Calculated properties

Crystal & Case & Method & Remark & E$_a$,app (from the gas-phase reactant) [eV] \\
\hline
the reaction MoCp(CO)2(NO)* → Mo(CO)2(NO)* + (Cp)* on Mo(110) precovered with 11.4 H per nm² & 1.75 nm² cell & optB88-vdW//rev-vdW-DF2 & the same calculation in rev-vdW-DF2 missed its lab check on clean surfaces' barriers; DFT didn't follow the whole path & -0.82 \\